Simulation summary

r2SCAN+rVV10 predicts that CdSiP2 (Pna21) (remark: without LO-TO splitting) has a top optical phonon of 495 cm-1.
r²SCAN predicts that CsAu3 (I41/amd) has a net moment of 0.0 μB/atom.